When a single N-for-O substitution in an amorphous oxide with cation composition In:Ga:Zn = 2:1:2 (O site with Ga–O = 1.82 Å and In–O = 2.17, 2.27, 2.31 Å before defect formation) is calculated with HSE06 (remark: a learned potential made the glass; not checked against measurements, and a related check on crystals missed; the RPA puts such levels lower in energy; one site in one model), the transition level below conduction band (+1/-1) is 1.13 eV.

When a substitutional nitrogen impurity (N_O) in low-density (4.75 g cm⁻³) amorphous InGaZnO$_4$ (oxygen position formerly bound to one gallium (1.80 Å) and two zinc atoms (1.91, 2.10 Å)) is calculated with HISS (remark: a learned potential made the glass; not checked against measurements, and a related check on crystals missed; one site in one model), the transition level below conduction band (+1/-1) is 1.30 eV and the transition level above valence band (+1/-1) is 2.29 eV.

We ran DD-PBE0 on an interstitial O2 molecule in amorphous Ga-Zn oxide (Ga:Zn = 1:5) (at a site beside a void where it rests at charge 0 as a triplet O2 molecule, with O bonded to no metal, and O bonded to Zn at 2.46 Å) (remark: a learned potential made the glass; not checked against measurements, and a related check on crystals missed; one site in one model; includes a lasting rearrangement of the glass) and found that its transition level below conduction band (0/-2) is 1.17 eV, its transition level below conduction band (0/-1) is 1.47 eV and its transition level below conduction band (-1/-2) is 0.88 eV.

When H interstitial in amorphous In-Ga-Zn-O (In:Ga:Zn = 2:3:1) (174-atom supercell, sample 8) is calculated with HSE06 (remark: a learned potential made the glass; not checked against measurements; the RPA puts such levels lower in energy), the transition level below conduction band (+1/-1, between each charge's most stable site, counting only the hydride at -1) is -0.76 eV and the transition level below conduction band (+1/-1, between each charge's most stable site) is -0.45 eV.

When an H-occupied O vacancy in amorphous In-Zn oxide with In:Zn = 1:5 (average of 5 sites, each surrounded by 1 In + 3 Zn) is calculated with HSE06 (remark: a learned potential made the glass; not checked against measurements; the RPA puts such levels lower in energy; leaves out sites that trap nothing; some of its traps are shallow in r2SCAN, and may ionise in a larger cell), the transition level below conduction band (+1/-1) is -0.60 eV and the transition level below conduction band (+1/-1, after any downhill hop at each charge) is -0.66 eV.

We ran DD-PBE0 on H_i defect in amorphous Ga-Zn oxide, cation ratio Ga:Zn = 1:1 (162-atom supercell, sample 6) (remark: a learned potential made the glass; not checked against measurements) and found that its transition level below conduction band (+1/-1, between each charge's most stable site, counting only the hydride at -1) is 0.08 eV and its transition level below conduction band (+1/-1, between each charge's most stable site) is 0.18 eV.

We ran HISS on oxygen vacancy in amorphous indium–gallium–zinc oxide (In:Ga:Zn atomic ratio 1:4:1) (mean over samples) (remark: a learned potential made the glass; not checked against measurements) and found that its transition level below conduction band (+2/0, between each charge's most stable site) is 0.39 eV.

We ran DD-PBE0 on O-vacancy defect in amorphous Ga$_2$O$_3$ (180-atom supercell, sample 6) (remark: a learned potential made the glass; not checked against measurements; corrected for the glass's own relaxation) and found that its transition level below conduction band (+2/0, between each charge's most stable site) is 0.66 eV.